Relaxed structures from a DFT study of these cases:
- N on O's site with added F near the interface of amorphous SiO2 on amorphous InGaZnO4 (model 2)
- N on O's site near the interface of amorphous SiO2 on amorphous InGaZnO4 (model 2)

They can include metastable forms and reference structures, such as a clean host or a free molecule. Learned potentials proposed many of the starting structures, and made any amorphous part.

A periodic cell (FGa20In20NO149Si35Zn20, charge -1, net moment 1 μB), relaxed in r2SCAN:
246
Lattice="11 0 0 0 11 0 0 0 26.7144" pbc="T T T"
In 8.384 5.755 0.075
In 10.994 9.041 0.082
Zn 9.021 1.161 0.244
O 6.979 1.426 0.158
O 3.529 9.052 0.162
O 7.247 3.927 0.523
Zn 10.723 3.516 0.631
O 6.7 6.89 0.729
O 6.819 9.475 0.903
Zn 5.91 0.158 1.032
O 9.747 10.556 1.002
Ga 2.549 10.52 1.121
Zn 2.662 7.562 1.249
O 9.739 7.832 1.313
Zn 2.352 2.551 1.742
O 3.961 6.236 1.674
O 4.229 0.048 1.813
O 9.527 2.408 1.783
O 1.436 9.18 1.813
O 1.014 4.067 2.027
O 9.067 5.331 2.074
O 1.624 0.851 2.162
In 8.498 9.248 2.29
Zn 10.702 6.561 2.354
Zn 10.559 0.743 2.465
In 7.893 3.443 2.598
In 5.721 6.662 2.585
O 3.558 3.34 2.939
O 1.496 6.836 2.923
In 2.845 5.248 3.19
O 6.596 2.019 3.383
O 7.468 7.653 3.44
Ga 4.567 10.27 3.493
O 8.934 10.857 3.548
O 6.75 5.08 3.64
Ga 1.615 8.589 3.64
O 3.524 8.765 3.68
O 6.377 10.222 3.737
In 0.066 3.625 3.826
Ga 8.491 5.99 3.833
Zn 4.811 2.418 4.039
Zn 1.917 0.825 4.268
O 0.171 1.648 4.257
O 9.14 4.079 4.391
O 4.442 6.278 4.39
O 10.079 6.752 4.38
O 3.858 0.644 4.502
Ga 7.355 0.7 4.472
O 0.908 10.024 4.611
O 1.554 4.654 5.066
Zn 6.894 8.703 5.098
Zn 10.064 0.106 5.167
Ga 5.719 5.171 5.339
Ga 3.719 7.741 5.423
O 1.791 7.79 5.527
O 4.533 3.683 5.596
O 8.64 1.394 5.678
O 5.02 9.055 5.911
Ga 2.749 3.636 6.146
In 0.206 6.365 6.127
O 6.656 6.772 6.097
O 8.332 9.58 6.062
O 6.185 0.983 6.246
O 2.388 1.812 6.305
O 7.013 4.251 6.403
In 4.298 0.111 6.534
In 9.054 3.315 6.455
Ga 1.082 9.489 6.458
O 10.984 10.985 6.923
O 9.51 5.373 7.015
O 4.024 6.677 6.971
Zn 7.889 0.446 7.328
Zn 6.175 2.712 7.295
Ga 7.732 5.839 7.312
O 2.687 9.895 7.252
Ga 0.887 1.489 7.401
O 10.956 3.076 7.362
Zn 5.585 7.803 7.45
O 10.846 8.339 7.419
Ga 9.018 8.849 7.572
O 2.719 4.151 7.927
O 1.109 6.165 8.109
O 8.065 2.335 8.15
Ga 3.013 6.061 8.339
O 8.178 7.425 8.381
O 4.379 0.662 8.601
Zn 0.653 4.323 8.7
O 8.373 10.154 8.756
Zn 3.33 2.508 8.891
O 5.36 3.083 8.989
O 7.243 5.213 9.037
O 5.435 8.841 8.969
O 1.61 1.461 9.099
Ga 0.659 7.818 9.205
In 3.529 9.738 9.175
O 2.592 7.755 9.508
O 4.236 5.812 9.736
Ga 8.745 6.134 9.837
Ga 8.537 2.729 9.875
Ga 5.683 4.654 9.901
O 0.538 9.582 10.003
Zn 9.834 10.524 10.004
O 9.854 1.463 10.223
O 10.34 7.069 10.219
In 6.996 8.891 10.324
O 9.347 4.364 10.395
In 5.223 1.339 10.492
Ga 0.58 1.98 10.538
N 0.995 3.854 10.617
O 3.653 2.715 10.864
O 7.245 2.155 11.088
Ga 3.752 7.077 11.098
O 3.496 10.636 11.056
O 7.921 7.096 11.204
O 6.1 10.598 11.32
O 8.739 9.704 11.493
Ga 2.625 3.962 11.674
O 5.963 4.773 11.696
O 5.365 7.894 11.714
In 1.576 10.106 11.749
Zn 10.442 4.64 11.987
O 0.882 1.079 12.096
O 3.067 5.701 12.22
O 2.749 8.269 12.233
In 7.707 0.433 12.343
In 9.681 7.922 12.264
In 4.441 9.618 12.711
Zn 6.709 3.394 12.846
O 10.856 6.275 12.83
In 6.712 6.399 12.794
Zn 1.575 6.971 13.168
O 0.302 9.037 13.277
O 6.195 1.627 13.426
O 2.446 3.511 13.439
O 8.12 4.748 13.504
O 10.317 3.419 13.629
O 9.008 0.685 13.83
O 2.42 10.46 13.793
In 0.952 2.077 13.896
O 8.171 7.604 13.865
In 3.665 5.043 14.235
F 5.465 4.059 14.311
O 5.201 6.667 14.265
O 5.468 10.358 14.297
Si 1.123 9.815 14.482
Si 9.143 4.069 14.578
Si 5.574 0.903 14.751
O 0.17 0.033 15.012
O 2.327 6.519 15.045
Si 9.532 10.98 15.147
O 4.156 1.56 15.219
O 8.219 3.01 15.391
Si 8.18 8.117 15.4
O 8.99 9.497 15.397
Si 5.286 7.384 15.717
O 1.395 8.856 15.748
O 1.606 2.349 15.762
O 9.836 4.945 15.784
O 6.647 8.194 15.936
O 4.018 8.378 15.863
O 6.583 1.077 16.031
Si 3.137 2.384 16.147
Si 2.529 7.759 16.084
O 3.701 3.983 16.236
O 9.192 0.823 16.478
Si 7.94 1.839 16.464
O 8.919 7.213 16.503
O 5.072 6.177 16.805
Si 9.38 5.797 17.087
Si 4.596 4.752 17.386
O 3.172 1.876 17.678
O 2.438 7.437 17.661
O 5.856 3.884 17.831
O 8.178 5.068 17.895
O 7.917 2.417 17.975
O 10.522 6.102 18.199
O 0.738 0.755 18.435
Si 7.334 3.826 18.481
O 3.649 4.896 18.667
Si 2.023 1.738 18.789
Si 2.511 7.892 19.208
O 1.415 3.164 19.259
O 9.865 9.742 19.286
O 2.917 9.44 19.437
Si 10.842 0.031 19.586
Si 10.82 6.504 19.744
O 1.077 7.508 19.829
O 2.88 1.058 19.994
O 7.304 3.858 20.097
O 3.601 7.066 20.057
Si 3.79 5.476 20.169
O 9.897 1.11 20.366
O 0.117 5.107 20.536
O 9.647 7.386 20.462
Si 2.535 10.58 20.535
Si 9.277 8.958 20.628
Si 1.269 3.964 20.66
O 0.938 10.509 20.676
O 5.244 5.286 20.78
O 2.656 4.723 21.038
O 7.684 9.037 20.987
Si 6.479 4.448 21.36
Si 9.388 0.569 21.816
O 1.001 2.829 21.785
O 7.766 0.526 21.933
O 9.805 9.953 21.862
O 3.192 10.425 21.975
O 5.858 3.249 22.249
O 7.376 5.445 22.23
Si 7.238 9.997 22.249
O 5.648 9.862 22.346
O 10.046 1.5 22.956
Si 4.388 10.597 23.024
Si 0.473 2.247 23.187
O 4.843 1.105 23.359
O 9.64 4.976 23.399
O 8.822 7.387 23.368
Si 8.273 5.857 23.507
Si 5.295 2.626 23.609
O 7.838 9.708 23.737
O 1.391 1.202 24.04
O 3.949 3.368 24.188
O 0.493 3.474 24.225
O 0.952 6.004 24.288
Si 8.878 8.643 24.393
O 3.881 9.921 24.391
Si 10.793 4.886 24.502
O 6.452 2.789 24.748
O 3.225 7.352 24.819
O 7.554 5.602 24.901
O 10.312 9.156 24.85
Si 2.062 6.379 25.406
Si 4.005 8.665 25.39
O 5.591 8.336 25.457
Si 1.21 1.266 25.668
Si 3.464 3.523 25.723
O 8.169 8.141 25.794
O 2.759 4.961 25.923
O 10.236 4.901 26.046
O 10.789 1.836 26.198
O 2.382 2.364 26.257
O 1.54 10.809 26.276
Si 6.368 2.885 26.372
O 1.303 7.153 26.602
Si 6.747 8.244 26.553
O 4.765 3.171 26.667

A periodic cell (FGa20In20NO149Si35Zn20), relaxed in r2SCAN:
246
Lattice="11 0 0 0 11 0 0 0 26.7144" pbc="T T T"
In 8.369 5.735 0.052
In 10.992 9.052 0.093
Zn 9.017 1.177 0.243
O 6.974 1.425 0.166
O 3.533 9.063 0.172
O 7.244 3.919 0.527
Zn 10.731 3.527 0.623
O 6.698 6.876 0.731
O 6.816 9.461 0.908
Zn 5.887 0.13 0.967
O 9.735 10.577 1.035
Ga 2.553 10.529 1.13
Zn 2.66 7.573 1.249
O 9.749 7.866 1.346
Zn 2.369 2.558 1.725
O 3.954 6.243 1.676
O 4.236 0.061 1.815
O 9.54 2.422 1.794
O 1.437 9.195 1.827
O 1.026 4.074 2.024
O 9.067 5.341 2.068
O 1.638 0.862 2.192
Zn 10.704 6.566 2.349
In 8.485 9.255 2.303
Zn 10.577 0.761 2.46
In 7.894 3.448 2.593
In 5.72 6.658 2.579
O 1.495 6.848 2.928
O 3.54 3.334 2.974
In 2.833 5.251 3.179
O 6.612 2.038 3.425
O 7.465 7.654 3.445
Ga 4.579 10.275 3.487
O 6.753 5.083 3.639
Ga 1.609 8.6 3.646
O 8.951 10.874 3.571
O 3.521 8.78 3.695
O 6.39 10.218 3.749
In 0.062 3.625 3.807
Ga 8.495 5.995 3.824
Zn 4.815 2.419 4.044
Zn 1.929 0.854 4.295
O 0.16 1.648 4.265
O 9.142 4.071 4.392
O 4.438 6.272 4.391
O 10.081 6.748 4.384
O 3.876 0.637 4.52
Ga 7.353 0.699 4.485
O 0.886 10.031 4.628
O 1.546 4.661 5.067
Zn 6.901 8.689 5.107
Zn 10.08 0.079 5.169
Ga 5.723 5.173 5.331
Ga 3.72 7.737 5.42
O 1.792 7.8 5.531
O 4.55 3.672 5.627
O 8.668 1.363 5.709
O 5.029 9.046 5.92
Ga 2.747 3.646 6.135
In 0.211 6.354 6.126
O 6.648 6.774 6.101
O 8.355 9.57 6.055
O 6.212 0.979 6.246
O 2.359 1.825 6.27
O 7.026 4.251 6.39
In 4.331 0.075 6.537
In 9.061 3.327 6.452
Ga 1.092 9.482 6.472
O 10.985 10.995 6.922
O 9.505 5.378 7.011
O 4.014 6.674 6.973
Zn 6.152 2.725 7.257
Ga 7.731 5.845 7.307
O 2.691 9.909 7.259
Zn 7.9 0.443 7.352
Ga 0.885 1.508 7.397
O 10.934 3.079 7.402
O 10.856 8.341 7.43
Zn 5.574 7.788 7.464
Ga 9.03 8.846 7.578
O 2.718 4.133 7.926
O 8.012 2.34 8.142
O 1.104 6.151 8.113
Ga 3.002 6.055 8.339
O 8.188 7.424 8.385
O 4.396 0.667 8.601
Zn 0.654 4.321 8.754
O 8.377 10.153 8.754
Zn 3.355 2.495 8.869
O 5.359 3.091 8.965
O 7.194 5.245 9.022
O 5.435 8.858 8.962
O 1.642 1.464 9.084
Ga 0.656 7.812 9.214
In 3.52 9.734 9.185
O 2.586 7.755 9.504
O 4.209 5.798 9.744
Ga 8.722 6.128 9.841
Ga 8.53 2.716 9.874
Ga 5.666 4.66 9.913
O 0.535 9.58 10.002
Zn 9.833 10.532 10.014
O 9.877 1.473 10.156
O 10.335 7.057 10.227
In 6.981 8.877 10.338
O 9.286 4.366 10.372
In 5.223 1.292 10.53
Ga 0.596 2 10.524
N 0.968 3.863 10.669
O 3.729 2.765 10.809
O 7.238 2.113 11.069
Ga 3.74 7.064 11.108
O 3.502 10.641 11.062
O 7.911 7.098 11.206
O 6.098 10.563 11.349
O 8.738 9.707 11.488
Ga 2.612 3.959 11.642
O 5.961 4.76 11.699
O 5.352 7.88 11.713
In 1.571 10.102 11.751
Zn 10.537 4.612 11.902
O 0.877 1.07 12.073
O 3.047 5.691 12.227
O 2.739 8.263 12.226
In 9.67 7.931 12.266
In 7.694 0.414 12.373
In 4.43 9.597 12.738
O 10.868 6.272 12.779
In 6.718 6.382 12.805
Zn 6.717 3.389 12.857
Zn 1.577 6.973 13.198
O 0.305 9.019 13.278
O 6.174 1.626 13.409
O 2.521 3.442 13.398
O 8.116 4.746 13.49
O 10.344 3.452 13.606
O 9.041 0.707 13.808
O 2.424 10.444 13.786
In 0.949 2.078 13.87
O 8.188 7.588 13.863
In 3.675 5.018 14.229
F 5.486 4.055 14.325
O 5.196 6.657 14.254
O 5.481 10.361 14.297
Si 1.126 9.806 14.484
Si 9.16 4.085 14.557
Si 5.569 0.909 14.753
O 0.18 0.031 15.002
O 2.326 6.505 15.037
Si 9.54 10.991 15.134
O 4.148 1.55 15.223
O 8.253 3.009 15.367
Si 8.184 8.121 15.395
O 8.975 9.513 15.354
O 1.601 2.38 15.729
Si 5.285 7.373 15.708
O 1.395 8.841 15.742
O 9.833 4.98 15.759
O 4.016 8.37 15.84
O 6.647 8.184 15.915
O 6.594 1.101 16.014
Si 3.128 2.385 16.143
Si 2.531 7.747 16.084
O 3.7 3.978 16.23
O 9.197 0.824 16.466
Si 7.956 1.854 16.452
O 8.936 7.243 16.507
O 5.068 6.171 16.796
Si 9.379 5.813 17.08
Si 4.595 4.748 17.385
O 3.139 1.868 17.667
O 2.448 7.431 17.658
O 5.855 3.877 17.822
O 8.164 5.085 17.866
O 7.935 2.436 17.959
O 10.516 6.097 18.199
O 0.718 0.753 18.439
Si 7.337 3.838 18.47
O 3.648 4.89 18.665
Si 2.004 1.733 18.794
Si 2.51 7.889 19.207
O 1.404 3.162 19.263
O 9.849 9.741 19.296
O 2.915 9.437 19.436
Si 10.829 0.026 19.595
Si 10.815 6.503 19.744
O 1.071 7.51 19.818
O 2.87 1.053 19.991
O 7.309 3.87 20.085
O 3.596 7.061 20.056
Si 3.787 5.471 20.169
O 9.891 1.106 20.383
O 0.114 5.109 20.54
O 9.643 7.383 20.466
Si 2.528 10.574 20.534
Si 9.269 8.954 20.638
Si 1.264 3.964 20.663
O 0.931 10.5 20.676
O 5.241 5.283 20.777
O 2.655 4.716 21.037
O 7.678 9.029 21.003
Si 6.484 4.455 21.352
Si 9.386 0.562 21.832
O 0.996 2.832 21.793
O 9.801 9.945 21.876
O 7.764 0.52 21.956
O 3.183 10.425 21.978
O 7.384 5.458 22.213
O 5.872 3.258 22.252
Si 7.231 9.992 22.262
O 5.641 9.863 22.358
O 10.048 1.494 22.972
Si 4.379 10.603 23.024
Si 0.472 2.247 23.192
O 4.83 1.115 23.354
O 9.636 4.962 23.4
O 8.847 7.38 23.384
Si 8.275 5.854 23.497
Si 5.294 2.632 23.603
O 7.825 9.691 23.753
O 1.392 1.203 24.05
O 3.95 3.378 24.19
O 0.497 3.472 24.237
O 0.944 6.01 24.295
Si 8.878 8.639 24.402
O 3.879 9.935 24.402
Si 10.791 4.885 24.499
O 6.444 2.782 24.752
O 3.216 7.362 24.832
O 7.54 5.595 24.885
O 10.3 9.181 24.873
Si 2.053 6.385 25.412
Si 4.003 8.674 25.392
O 5.587 8.337 25.465
Si 1.208 1.272 25.673
Si 3.462 3.533 25.721
O 8.175 8.12 25.806
O 2.752 4.968 25.931
O 10.232 4.905 26.046
O 10.787 1.838 26.212
O 2.381 2.37 26.268
O 1.531 10.819 26.299
Si 6.358 2.881 26.371
O 1.295 7.159 26.613
Si 6.748 8.23 26.553
O 4.758 3.176 26.675

A periodic cell (Ga20In20NO149Si35Zn20, charge +5), relaxed in r2SCAN:
245
Lattice="11 0 0 0 11 0 0 0 26.7144" pbc="T T T"
O 1.415 7.167 0.036
Zn 8.986 1.278 0.125
O 7.048 1.624 0.144
In 8.349 5.98 0.061
Zn 10.659 3.647 0.455
O 7.196 4.139 0.545
O 6.612 7.113 0.66
O 6.858 9.673 0.85
Zn 5.967 0.364 1.026
Ga 2.615 10.744 0.992
O 9.789 10.735 1.034
Zn 2.919 7.936 1.085
O 9.908 7.909 1.16
Zn 2.395 2.858 1.527
Zn 0.12 6.451 1.616
O 4.283 0.106 1.762
O 9.587 2.623 1.797
O 0.952 4.446 1.848
O 3.937 6.574 1.839
O 1.607 9.329 1.798
O 1.728 1.112 2.004
Zn 10.771 0.975 2.143
O 9.1 5.467 2.084
In 8.601 9.301 2.056
In 7.832 3.584 2.528
In 5.79 6.829 2.582
O 3.523 3.596 2.801
O 6.624 2.029 3.242
In 2.8 5.486 3.209
O 1.165 6.947 3.323
O 7.595 7.728 3.277
Ga 4.511 10.324 3.444
In 10.934 3.716 3.511
Ga 1.621 8.777 3.631
Zn 4.78 2.491 3.744
O 6.727 5.233 3.684
Ga 8.588 6.115 3.796
O 3.504 8.842 3.831
O 6.256 10.149 3.806
O 8.73 10.513 3.835
O 0.12 1.756 4.008
Zn 1.87 0.947 4.097
O 3.762 0.778 4.322
O 9.151 4.229 4.406
Ga 7.169 0.706 4.493
O 4.274 6.348 4.649
O 0.837 10.173 4.634
Zn 7.684 8.958 4.736
Zn 10.115 0.35 4.911
O 1.508 4.644 4.907
O 9.584 6.965 5.06
Ga 5.668 5.182 5.323
O 4.533 3.646 5.363
In 0.474 6.479 5.562
Ga 3.694 7.857 5.615
O 8.577 1.458 5.695
O 1.793 8.09 5.71
O 6.018 0.932 5.95
Ga 2.775 3.645 5.914
O 2.246 1.881 6.15
In 8.899 3.442 6.348
In 4.016 0.4 6.396
O 6.377 6.655 6.391
O 4.612 9.3 6.383
O 6.843 4.12 6.505
O 7.898 9.341 6.537
Ga 0.901 9.655 6.549
O 10.752 0.206 6.899
Zn 6.077 2.473 7.075
Zn 6.211 8.5 7.139
O 10.758 3.122 7.322
Zn 8.698 0.45 7.381
Ga 0.851 1.637 7.375
O 2.368 10.376 7.442
O 3.774 7.143 7.513
O 1.008 6.184 7.645
O 3.067 4.136 7.666
Ga 7.227 5.676 7.668
O 10.715 8.549 7.707
O 8.967 5.037 7.819
Ga 8.876 8.679 7.942
O 4.782 1.395 8.202
Ga 2.752 5.832 8.207
Zn 10.866 4.742 8.342
O 7.605 1.86 8.55
In 3.621 9.044 8.478
O 7.876 7.343 8.78
Zn 3.483 2.628 8.871
O 8.355 10.242 8.905
O 1.698 1.833 9.02
O 5.692 9.294 9.012
Ga 0.448 7.534 9.173
In 6.297 0.328 9.329
O 6.848 4.894 9.352
O 10.493 6.053 9.806
O 2.212 8.177 9.791
Ga 8.68 5.521 9.881
O 10.012 1.183 10.096
Ga 8.507 2.244 10.137
O 2.425 5.689 10.052
Zn 9.588 10.314 10.424
O 3.45 10.511 10.354
Ga 0.701 1.711 10.515
O 4.124 3.568 10.466
Ga 5.489 4.846 10.554
In 6.739 8.118 10.582
O 10.823 8.768 10.556
O 5.058 6.67 10.664
N 4.395 0.26 10.793
O 9.101 3.854 10.76
Ga 2.551 4.243 11.192
Ga 3.306 6.954 11.183
O 7.306 1.355 11.361
O 8.114 6.574 11.377
In 1.595 9.536 11.484
O 1.111 3.204 11.572
O 8.446 9.287 11.629
O 1.053 0.522 11.85
O 4.24 0.796 11.865
Zn 10.427 4.244 12.2
O 5.81 9.228 12.154
O 6.089 4.381 12.259
In 9.878 7.733 12.265
O 3.003 8.267 12.408
O 3.098 5.339 12.597
O 0.035 6.006 12.661
Zn 7.164 2.746 12.794
In 7.283 10.59 12.779
In 7.406 5.782 13.169
O 0.415 8.944 13.258
In 4.271 9.532 13.548
In 1.289 1.632 13.614
O 8.577 4.113 13.63
In 4.518 4.332 13.832
Zn 1.441 6.068 13.834
O 2.437 10.587 13.936
O 8.688 0.443 13.994
O 10.817 3.066 14.022
O 8.644 7.215 13.991
O 5.814 2.588 14.199
O 5.678 10.943 14.22
O 5.641 6.139 14.291
O 2.796 2.926 14.355
Si 1.129 9.746 14.467
O 0.148 0.013 14.9
Si 9.611 3.729 14.894
Si 5.624 1.268 15.167
Si 9.512 10.812 15.218
O 4.183 8.172 15.324
O 2.388 6.276 15.378
Si 8.382 7.91 15.438
O 9.294 9.223 15.386
Si 5.518 7.196 15.542
O 6.769 8.213 15.498
O 1.57 8.803 15.679
O 8.709 2.816 15.831
O 10.142 4.964 15.827
O 4.189 1.357 15.918
Si 3.283 2.686 15.912
O 4.261 4.021 16.116
Si 2.685 7.688 16.055
O 6.728 1.176 16.31
O 9.201 0.441 16.658
O 8.697 6.943 16.66
Si 8.171 1.663 16.822
O 2.078 2.559 16.923
O 5.368 6.307 16.86
Si 9.627 5.728 17.205
Si 4.963 4.831 17.406
O 2.955 7.757 17.61
O 6.259 4.029 17.874
O 8.748 4.752 18.11
O 10.762 6.37 18.144
O 0.408 1.08 18.228
O 8.075 2.22 18.314
Si 1.676 2.082 18.43
O 3.854 4.932 18.542
Si 7.648 3.735 18.689
O 2.892 1.287 19.168
O 1.257 3.41 19.224
Si 2.797 8.125 19.188
O 9.872 9.98 19.262
O 3.236 9.65 19.449
Si 10.807 0.29 19.516
O 1.285 7.832 19.639
Si 0.041 6.809 19.704
O 3.749 7.134 20.014
Si 3.94 5.541 20.067
Si 2.701 10.999 20.172
O 7.523 3.87 20.272
O 9.947 1.354 20.392
O 9.857 7.642 20.436
O 1.111 10.855 20.39
Si 1.329 4.19 20.639
O 5.409 5.322 20.618
O 0.323 5.457 20.561
Si 9.382 9.178 20.621
O 2.819 4.764 20.916
O 7.793 9.185 20.976
Si 6.562 4.532 21.39
O 3.401 0.241 21.604
Si 9.423 0.778 21.814
O 1.019 3.102 21.797
O 9.934 10.187 21.835
O 7.804 0.693 21.893
O 5.655 10.057 22.149
O 5.868 3.344 22.234
Si 7.251 10.17 22.166
O 7.351 5.596 22.28
Si 4.416 10.854 22.792
O 10.032 1.739 22.965
Si 0.463 2.474 23.158
O 9.649 5.145 23.408
O 8.856 7.549 23.368
O 5 1.175 23.53
Si 8.28 6.031 23.51
Si 5.362 2.738 23.609
O 7.808 9.87 23.677
O 3.723 9.932 23.946
O 1.376 1.382 23.979
O 3.978 3.46 24.141
O 0.488 3.644 24.285
Si 8.858 8.834 24.341
O 0.977 6.184 24.353
Si 10.8 5.079 24.498
O 6.51 3.024 24.741
O 10.281 9.397 24.814
O 7.559 5.794 24.914
O 3.256 7.456 24.855
Si 3.989 8.883 25.132
O 5.585 8.654 25.335
Si 2.132 6.457 25.441
Si 1.176 1.411 25.581
Si 3.498 3.608 25.657
O 8.16 8.344 25.771
O 2.83 5.051 25.939
O 10.242 5.15 26.064
O 10.753 1.94 26.184
O 2.363 2.486 26.201
O 1.463 10.952 26.228
Si 6.386 3.067 26.345
Si 6.705 8.467 26.456
O 4.764 3.226 26.647
O 3.5 9.37 26.607
In 0.07 9.227 26.675

A periodic cell (Ga20In20NO149Si35Zn20, charge +5), relaxed in HSE06:
245
Lattice="11 0 0 0 11 0 0 0 26.7144" pbc="T T T"
O 1.456 7.142 0.031
Zn 8.962 1.29 0.124
O 7.001 1.551 0.126
Zn 10.646 3.649 0.45
O 7.168 4.06 0.529
O 6.623 7.036 0.593
O 6.89 9.584 0.836
Zn 5.928 0.225 0.914
Ga 2.614 10.758 0.984
O 9.782 10.756 1.025
Zn 2.943 7.955 1.057
O 10.005 7.99 1.238
Zn 2.388 2.9 1.523
Zn 0.162 6.477 1.591
O 9.547 2.613 1.75
O 4.28 0.086 1.75
O 0.906 4.448 1.839
O 1.644 9.342 1.794
O 3.979 6.649 1.893
O 1.739 1.14 1.989
O 9.02 5.476 2.026
Zn 10.778 1.018 2.107
In 8.638 9.323 2.07
In 7.848 3.593 2.531
In 5.861 6.827 2.522
O 3.512 3.655 2.793
In 2.851 5.543 3.248
O 6.634 2.112 3.311
O 1.21 6.96 3.319
O 7.611 7.758 3.254
Ga 4.503 10.353 3.45
In 10.978 3.74 3.539
Ga 1.63 8.796 3.624
Zn 4.769 2.538 3.74
O 6.723 5.28 3.701
Ga 8.597 6.136 3.753
O 6.249 10.201 3.789
O 8.716 10.547 3.839
O 3.495 8.888 3.877
O 0.114 1.775 3.981
Zn 1.859 0.946 4.086
O 3.758 0.811 4.318
O 9.164 4.232 4.357
Ga 7.163 0.749 4.502
O 0.831 10.187 4.626
O 4.222 6.358 4.724
Zn 7.63 9.01 4.715
Zn 10.104 0.385 4.91
O 1.506 4.661 4.911
O 9.62 6.928 5.016
Ga 5.655 5.213 5.336
O 4.526 3.679 5.363
In 0.493 6.496 5.559
Ga 3.671 7.894 5.643
O 8.57 1.492 5.726
O 1.77 8.116 5.721
Ga 2.778 3.675 5.925
O 6.014 0.928 5.962
O 2.244 1.914 6.149
In 8.899 3.492 6.31
In 4.01 0.417 6.387
O 6.331 6.64 6.443
O 4.603 9.324 6.408
O 6.845 4.124 6.503
O 7.864 9.274 6.529
Ga 0.893 9.68 6.549
O 10.761 0.24 6.891
Zn 6.09 2.475 7.071
Zn 6.183 8.485 7.166
O 10.742 3.151 7.298
Zn 8.748 0.522 7.428
Ga 0.849 1.68 7.367
O 2.368 10.396 7.428
O 3.738 7.192 7.544
O 0.992 6.208 7.644
O 3.056 4.175 7.67
Ga 7.21 5.664 7.689
O 10.701 8.588 7.728
O 8.949 5.052 7.804
Ga 8.854 8.682 7.936
O 4.765 1.411 8.188
Ga 2.729 5.865 8.218
Zn 10.835 4.778 8.33
In 3.599 9.082 8.492
O 7.58 1.859 8.611
O 7.87 7.354 8.811
Zn 3.472 2.654 8.867
O 8.349 10.259 8.876
O 1.678 1.86 9.017
O 5.674 9.303 9.036
Ga 0.429 7.573 9.189
In 6.277 0.32 9.276
O 6.841 4.917 9.379
O 10.47 6.091 9.799
O 2.193 8.216 9.803
Ga 8.664 5.557 9.902
O 10.004 1.2 10.118
O 2.417 5.726 10.064
Ga 8.492 2.252 10.192
Zn 9.565 10.323 10.412
O 3.462 10.53 10.363
Ga 0.697 1.733 10.521
O 4.113 3.609 10.457
Ga 5.481 4.872 10.579
In 6.726 8.128 10.606
O 10.818 8.795 10.588
O 5.046 6.692 10.676
N 4.405 0.272 10.775
O 9.091 3.88 10.761
Ga 2.549 4.273 11.195
Ga 3.297 6.994 11.173
O 7.33 1.38 11.438
O 8.097 6.589 11.408
O 1.099 3.245 11.539
In 1.58 9.561 11.509
O 8.417 9.298 11.614
O 4.264 0.832 11.823
O 1.073 0.554 11.861
Zn 10.428 4.267 12.191
O 5.81 9.215 12.195
O 6.068 4.417 12.288
In 9.856 7.763 12.282
O 2.992 8.293 12.406
O 3.092 5.346 12.611
O 10.995 6.035 12.682
Zn 7.125 2.774 12.823
In 7.269 10.594 12.788
In 7.411 5.794 13.199
O 0.41 8.956 13.277
In 1.276 1.622 13.644
In 4.266 9.53 13.561
O 8.554 4.12 13.664
Zn 1.431 6.085 13.827
In 4.503 4.367 13.858
O 2.429 10.589 13.943
O 8.69 0.318 14.04
O 10.796 3.05 13.995
O 8.618 7.258 14.001
O 5.776 2.615 14.224
O 5.641 10.976 14.198
O 5.659 6.147 14.328
O 2.778 2.918 14.37
Si 1.132 9.746 14.487
Si 9.605 3.702 14.893
O 0.149 10.997 14.942
Si 5.6 1.28 15.166
O 4.197 8.176 15.332
Si 9.521 10.747 15.274
O 2.393 6.29 15.366
Si 8.387 7.89 15.479
O 9.355 9.16 15.501
Si 5.53 7.205 15.573
O 6.781 8.221 15.557
O 1.593 8.806 15.689
O 8.729 2.76 15.821
O 10.152 4.915 15.84
O 4.182 1.369 15.943
Si 3.271 2.691 15.92
O 4.234 4.036 16.125
Si 2.7 7.687 16.055
O 6.723 1.153 16.283
O 9.184 0.401 16.694
O 8.664 6.858 16.653
Si 8.159 1.627 16.814
O 2.071 2.559 16.933
O 5.352 6.313 16.882
Si 9.623 5.676 17.209
Si 4.955 4.833 17.411
O 2.968 7.739 17.609
O 6.259 4.029 17.843
O 8.762 4.694 18.119
O 10.746 6.345 18.139
O 0.421 1.063 18.229
O 8.035 2.187 18.3
Si 1.682 2.066 18.434
O 3.866 4.919 18.563
Si 7.63 3.704 18.67
O 2.901 1.268 19.158
O 1.271 3.388 19.237
Si 2.797 8.108 19.18
O 9.893 9.958 19.253
O 3.232 9.633 19.428
Si 10.819 0.27 19.511
O 1.284 7.808 19.614
Si 0.042 6.789 19.691
O 3.741 7.126 20.022
Si 3.938 5.536 20.081
O 7.483 3.831 20.246
Si 2.71 10.979 20.155
O 9.95 1.329 20.38
O 9.868 7.627 20.427
O 1.123 10.845 20.386
O 0.329 5.442 20.548
Si 1.334 4.179 20.641
O 5.401 5.328 20.642
Si 9.397 9.161 20.606
O 2.817 4.759 20.925
O 7.811 9.168 20.956
Si 6.566 4.525 21.373
O 3.421 0.209 21.579
Si 9.433 0.756 21.801
O 1.02 3.098 21.8
O 9.945 10.168 21.82
O 7.819 0.665 21.891
O 5.68 10.032 22.129
O 5.888 3.353 22.245
O 7.406 5.593 22.203
Si 7.274 10.142 22.153
Si 4.439 10.827 22.761
O 10.037 1.721 22.947
Si 0.461 2.461 23.151
O 8.89 7.529 23.337
O 9.675 5.135 23.379
O 5.01 1.155 23.489
Si 8.307 6.017 23.452
Si 5.364 2.715 23.593
O 7.828 9.832 23.662
O 3.756 9.905 23.916
O 1.368 1.372 23.975
O 3.977 3.425 24.123
O 0.483 3.628 24.28
Si 8.886 8.801 24.321
O 0.996 6.161 24.355
Si 10.81 5.068 24.482
O 6.497 2.975 24.741
O 7.544 5.761 24.827
O 3.275 7.444 24.842
O 10.297 9.369 24.808
Si 4.012 8.868 25.11
O 5.607 8.631 25.326
Si 2.157 6.443 25.431
Si 1.165 1.418 25.574
Si 3.494 3.585 25.633
O 8.196 8.282 25.743
O 2.866 5.04 25.916
O 10.222 5.142 26.033
O 10.746 1.939 26.174
O 2.345 2.494 26.187
O 1.458 10.962 26.228
Si 6.351 2.99 26.339
Si 6.742 8.403 26.42
O 4.74 3.178 26.632
O 3.521 9.387 26.569
In 8.286 5.843 26.696
In 0.058 9.267 26.674
